First-principles data

| Crystal | Symmetry | Case | Method | 100 × F_cubic/F_harmonic at classical thermal displacements | 4ph percentage of the scattering rate of heat-carrying modes | off-diagonal contribution to lattice thermal conductivity in percent |
|---|---|---|---|---|---|---|
| La2TiVO6 | P21/c | at 300 K | r2SCAN+U | 15 | 4 | 9 |
| black dioptase (copper(II) metasilicate) | R3̄ | at 600 kelvin | r2SCAN | 20 | 25 | 19 |
| tetragonal beryllium cadmium tin phosphide BeCdSn₂P₄ | I4̄ | at 300 kelvin | r2SCAN | 17 | 8 | 0.00 |
| CrZrSnO6 | P42nm | at 300 K | r2SCAN+U | 14 | 4 | 7 |